Si DB (O_3 back-bonds) with added F, SiO2/Si(110) interface model 2, 3.5 Å into the a-SiO2 from interface 1 by HSE06 (remark: one site in one model; the site was built around H, so may be tight; a lower structure may be missing; not checked against measurements) => E_bind(F) referenced to F interstitial 2.4 Å deep in a-SiO2, E_F = E_V of Si, positive for binding 3.84 eV, energy gained by binding F, relative to interstitial F 2.4 Å into a-SiO2, for E_F at the centre of the Si gap 3.84 eV, binding energy of F relative to an interstitial F 2.4 Å into the amorphous SiO2, E_F at the conduction-band minimum of Si (positive = bound) 3.41 eV